DFT results

Q: What does HSE06 give for a Si atom (bonded to 3 C at 1.85 to 1.88 Å; 2.0 Å from the defect's centre; 3.2 Å into the 4H-SiC from the interface at the Si face (0001) of 4H-SiC) at a C vacancy (charge +2; 3.8 Å into the 4H-SiC from the interface at the Si face (0001) of 4H-SiC) in a stack of 4H-SiC/SiO$_2$ heterostructure formed on the polar faces (remark: one small model of the interface)?
A: The intrinsic-atomic-orbital (IAO) charge of Si (ground state) is 0.91 e.

Task: estimate the r²SCAN with HSE06 band edges result for a Ti interstitial in magnesium aluminum oxide spinel [Fd-3m, no. 227] (remark: a lower state may be missing; less sure for a partly filled d or f shell; the host's gap may be too narrow).
Answer: transition level above valence band (+2/+1) 6.18 eV, transition level below conduction band (+2/+1) 1.00 eV, transition level above valence band (+1/0) 6.92 eV and transition level below conduction band (+1/0) 0.26 eV

Task: estimate the TASK result for an In vacancy near the interface of Al$_2$O$_3$ on In-terminated InP(001) (0.2 Å deep in InP, measured from interface 1 (upper cation-terminated (001) face of InP against Al$_2$O$_3$), 3 O + 2 P neighbours) (remark: one site in one model; a metastable level in HSE06; not converged with the cell's size; a charge may be bound only by the small cell; the same calculation in HSE06 missed its lab check).
Answer: transition level above valence band of InP (-2/-3) 0.95 eV

Q: What does RPBE on r²SCAN geometries give for substitutional Cd in titanium [P6$_3$/mmc, no. 194] (remark: not checked against measurements)?
A: The solution energy (against bulk Cd) is 0.27 eV.